Computed values

- tetragonal C1 Cr1 Fe2 Sn1 (space group P4/mmm): DFT-LDA mean density of states in a window of roughly ±0.2 eV centred on EF 0.793 states/eV per atom, spin polarisation in the vicinity of the Fermi level -44.75 %, maximum spin magnetic moment on a single atom 1.943 μ_B
- monoclinic Mg1 Pb1 Sn1 Te4 Zn1 (space group P2/m): HSE calculated Eg 0.0 eV
- L10 MnPd, uniaxial strain ∥ [110]: -2.25%: TM calculated Eg 0.0 eV
- hexagonal Pb1 Ti2 (space group P63/mmc): PET-OMat-S (machine-learned potential) bulk modulus K 100 GPa
- triclinic P3 Pb1 Sb1 Sn2 Zn1 (space group P1), biaxial ε∥ = +1%, (100) plane: GAM energy difference ΔE with respect to the unstrained lattice 0.910 meV/atom, average in-plane normal stress (+ tensile, − compressive) 0.516 GPa
- tetragonal Al3 Cu1 P2 Te2 (space group P-4m2): r²SCAN (remark: without LO-TO splitting) ω_max(Γ) 422 cm-1
- AgInTeSe (space group P1): PET-OMAD-S (machine-learned potential) bulk modulus K 60 GPa
- TiSn (space group P63/mmc): HSE volume 22 A^3/atom